- intermetallic Sc$_5$Mg$_2$NiPd$_2$ in P4/mbm, no. 127: r2SCAN permittivity at 633 nm (ε1) -6.1, permittivity at 633 nm (ε2) 18
- intermetallic YCuZnGa$_2$ in I-4m2, no. 119: r2SCAN permittivity at 633 nm (ε1) -0.97, permittivity at 633 nm (ε2) 14
- nickel antimonide (Ni$_3$Sb) in Pm-3m, no. 221: r2SCAN permittivity at 633 nm (ε1) -9.2, permittivity at 633 nm (ε2) 20
- La$_2$GeSe in P4/mmm, no. 123: r2SCAN+rVV10 permittivity at 633 nm (ε1) 3.5, permittivity at 633 nm (ε2) 7.8